Crystal	System	Functional	Remark	Result
amorphous Ga2O3	Ga atom (bonded to 5 O at 1.89 to 1.96 Å), defect-free, quenched sample 5	HSE06 on r2SCAN geometries	such values missed their lab check; a learned potential made the glass	quadrupole interaction constant C_Q of the ⁷¹Ga nucleus 21.5 MHz
a-Ga-Zn-O (cation ratio Ga:Zn = 2:1)	Ga atom (bonded to 5 O; to 4 O without the defect; 2.50 Å from the defect) at interstitial H (charge +1; as a hydroxyl; nearest metals Ga at 2.3 Å, Zn at 2.4 Å, Ga at 2.5 Å, Ga at 2.5 Å and Zn at 2.6 Å)	r2SCAN meta-GGA	such values missed their lab check; a learned potential made the glass	quadrupole interaction constant C_Q of the ⁷¹Ga nucleus -15.4 MHz; quadrupolar asymmetry parameter η_Q 0.60
a-In-Ga-O (cation ratio In:Ga = 1:2)	Ga atom (bonded to 4 O; 2.50 Å from the defect) at interstitial H (charge -1; as a hydroxyl; nearest metals Ga at 2.5 Å, Ga at 2.6 Å, In at 2.7 Å, In at 3.2 Å and Ga at 3.2 Å)	LAK on r2SCAN geometries	such values missed their lab check; a learned potential made the glass; metals trap two of the electrons, and in HSE06 such forms are almost never as stable as charge +1	quadrupole interaction constant C_Q of the ⁷¹Ga nucleus -18.3 MHz
a-Ga-Zn-O (cation ratio Ga:Zn = 1:1)	Ga atom (bonded to 4 O; 3.48 Å from the defect) at an O vacancy (charge 0; the missing O was bonded to 2 Ga and 1 Zn; nearest metals Ga at 1.2 Å, Ga at 1.7 Å, Zn at 2.7 Å, Ga at 3.1 Å and Zn at 3.3 Å)	HSE06 on r2SCAN geometries	such values missed their lab check; a learned potential made the glass	quadrupole interaction constant C_Q of the ⁷¹Ga nucleus 14.8 MHz
amorphous In-Ga oxide (In:Ga = 1:5)	Ga atom (bonded to 5 O; 3.89 Å from the defect) at an O vacancy holding one H (charge +1; as H on metal; the missing O was bonded to 3 Ga; nearest metals Ga at 1.9 Å, Ga at 2.2 Å, Ga at 2.5 Å, Ga at 3.4 Å and Ga at 3.4 Å)	r2SCAN meta-GGA	such values missed their lab check; a learned potential made the glass; includes a lasting rearrangement of the glass	quadrupole interaction constant C_Q of the ⁷¹Ga nucleus 20.9 MHz; quadrupolar asymmetry parameter η_Q 0.59
a-Ga-Zn-O (cation ratio Ga:Zn = 5:1)	Ga atom (bonded to 4 O; 2.56 Å from the defect) at interstitial H (charge -1; as a hydroxyl; nearest metals Zn at 2.5 Å, Ga at 2.5 Å, Ga at 2.6 Å, Ga at 2.6 Å and Ga at 2.8 Å)	r2SCAN meta-GGA	such values missed their lab check; a learned potential made the glass; metals trap two of the electrons; the sign means little, as η is near 1	quadrupole interaction constant C_Q of the ⁷¹Ga nucleus 18.0 MHz; quadrupolar asymmetry parameter η_Q 0.92
a-In-Ga-O (cation ratio In:Ga = 2:1)	Ga atom (bonded to 4 O; to 5 O without the defect; 2.26 Å from the defect) at interstitial H (charge -1; as a hydroxyl; nearest metals Ga at 2.3 Å, In at 2.4 Å, In at 2.5 Å, In at 2.7 Å and In at 2.8 Å)	LAK on r2SCAN geometries	such values missed their lab check; a learned potential made the glass; it may ionize in a larger cell; metals trap two of the electrons, and in HSE06 such forms are almost never as stable as charge +1	quadrupole interaction constant C_Q of the ⁷¹Ga nucleus 9.6 MHz
amorphous InGaZnO_x (In/Ga/Zn molar ratio 3/2/1)	Ga atom (with a share of the trapped electrons; neighbours O at 1.89, 1.90 and 1.93 Å; nearest metal Zn at 2.53 Å; 1.65 Å from the defect) at an O vacancy (charge 0; the missing O was bonded to 1 In, 1 Ga and 1 Zn; nearest metals Zn at 1.5 Å, Ga at 1.7 Å, In at 2.5 Å, In at 3.1 Å and Ga at 3.4 Å)	r2SCAN meta-GGA	such values missed their lab check; a learned potential made the glass	quadrupole interaction constant C_Q of the ⁷¹Ga nucleus -17.1 MHz; quadrupolar asymmetry parameter η_Q 0.17
amorphous InGaZnO_x (In/Ga/Zn molar ratio 1/4/1)	Ga atom (bonded to 4 O; to 5 O without the defect; 3.53 Å from the defect) at an O vacancy holding two H (charge 0; as two H on metals; the missing O was bonded to 2 Ga and 1 Zn; nearest metals Ga at 1.8 Å, Ga at 2.4 Å, Zn at 2.6 Å, Ga at 3.0 Å and Ga at 3.6 Å)	LAK on r2SCAN geometries	such values missed their lab check; a learned potential made the glass; includes a lasting rearrangement of the glass	quadrupole interaction constant C_Q of the ⁷¹Ga nucleus -26.5 MHz
amorphous phase of InGaZnO4 (3 K/ps quench)	Ga atom (bonded to 4 O; 3.13 Å from the defect) at an O vacancy with one H 3.6 Å away (charge -1; as H on metal; the missing O was bonded to 2 In and 1 Zn; the metals nearest to the vacant site are Zn at 1.4 Å, Ga at 1.5 Å, In at 2.4 Å, Zn at 2.9 Å and Zn at 3.5 Å)	HSE06 on r2SCAN geometries	such values missed their lab check; a learned potential made the glass; metals trap two of the electrons, and in HSE06 such forms are almost never as stable as charge +1	quadrupole interaction constant C_Q of the ⁷¹Ga nucleus -13.3 MHz
amorphous In-Ga-Zn oxide (In:Ga:Zn = 3:1:1)	Ga atom (bonded to 4 O; 3.67 Å from the defect) at interstitial H (charge -1; as H on metal; nearest metals Zn at 1.6 Å, In at 2.0 Å, In at 2.7 Å, Ga at 3.1 Å and In at 3.4 Å)	LAK on r2SCAN geometries	such values missed their lab check; a learned potential made the glass; usually not the lowest form at this charge	quadrupole interaction constant C_Q of the ⁷¹Ga nucleus -11.6 MHz
amorphous InGaZnO_x (In/Ga/Zn molar ratio 2/1/2)	Ga atom (bonded to 5 O; 3.86 Å from the defect) at interstitial H (charge -1; as a hydroxyl; nearest metals In at 2.6 Å, In at 2.6 Å, Zn at 2.8 Å, In at 2.9 Å and Zn at 3.1 Å)	HSE06 on r2SCAN geometries	such values missed their lab check; a learned potential made the glass; it may ionize in a larger cell; metals trap two of the electrons, and in HSE06 such forms are almost never as stable as charge +1	quadrupole interaction constant C_Q of the ⁷¹Ga nucleus 13.4 MHz
amorphous InGaZnO_x (In/Ga/Zn molar ratio 5/1/3)	Ga atom (bonded to 4 O; to 5 O without the defect; 2.32 Å from the defect) at an O vacancy holding two H (charge +2; as one H on metal and a hydroxyl; the missing O was bonded to 2 In, 1 Ga and 1 Zn; nearest metals In at 2.2 Å, Zn at 2.2 Å, In at 2.3 Å, Ga at 2.3 Å and In at 3.4 Å)	LAK on r2SCAN geometries	such values missed their lab check; a learned potential made the glass	quadrupole interaction constant C_Q of the ⁷¹Ga nucleus 32.4 MHz
amorphous In-Ga oxide (In:Ga = 1:1)	Ga atom (bonded to 5 O; to 4 O without the defect; 3.93 Å from the defect) at an O vacancy holding one H (charge -1; as H on metal; the missing O was bonded to 1 In and 2 Ga; nearest metals Ga at 2.0 Å, Ga at 2.2 Å, In at 2.3 Å, In at 2.8 Å and In at 3.5 Å)	HSE06 on r2SCAN geometries	such values missed their lab check; a learned potential made the glass; metals trap two of the electrons, and in HSE06 such forms are almost never as stable as charge +1; includes a lasting rearrangement of the glass	quadrupole interaction constant C_Q of the ⁷¹Ga nucleus -22.3 MHz
amorphous InGaZnO_x (In/Ga/Zn molar ratio 2/3/1)	Ga atom (bonded to 4 O; 3.75 Å from the defect) at interstitial H (charge -1; as H on metal; nearest metals In at 1.9 Å, In at 1.9 Å, In at 2.8 Å, Ga at 3.0 Å and Ga at 3.1 Å)	LAK on r2SCAN geometries	such values missed their lab check; a learned potential made the glass; usually not the lowest form at this charge; includes a lasting rearrangement of the glass	quadrupole interaction constant C_Q of the ⁷¹Ga nucleus 11.2 MHz
amorphous In-Ga-Zn oxide (In:Ga:Zn = 2:1:3)	Ga atom (bonded to 5 O at 1.89 to 2.07 Å), defect-free, quenched sample 5	r2SCAN meta-GGA	such values missed their lab check; a learned potential made the glass	quadrupole interaction constant C_Q of the ⁷¹Ga nucleus 9.9 MHz; quadrupolar asymmetry parameter η_Q 0.38
amorphous InGaZnO_x (In/Ga/Zn molar ratio 1/2/1)	Ga atom (bonded to 4 O at 1.79 to 1.90 Å), defect-free, quenched sample 8	r2SCAN meta-GGA	such values missed their lab check; a learned potential made the glass	quadrupole interaction constant C_Q of the ⁷¹Ga nucleus 11.1 MHz; quadrupolar asymmetry parameter η_Q 0.24